Within hybrid DFT (HSE06), the $\mathrm{P_{Hf}}$ defect in monoclinic HfO$_2$ [P2$_1$/c] (ground-state configuration in each charge state) (remark: not checked against measurements) is found to have a (+1/-1) charge transition level above the VBM at -1.5% hydrostatic volume change of 3.218 eV, a (+1/-1) charge transition level above the VBM at +1.5% hydrostatic volume change of 3.182 eV, a (+1/-1) charge transition level above the VBM at -2% biaxial strain in the (001) plane of 3.357 eV, a (+1/-1) charge transition level above the VBM at +2% biaxial strain in the (001) plane of 3.143 eV, a thermodynamic transition level ε(+1/-1) relative to the valence band maximum, uniaxial stress along [100] giving -1% strain of 3.222 eV and a thermodynamic transition level ε(+1/-1) relative to the valence band maximum, uniaxial stress along [100] giving +1% strain of 3.159 eV.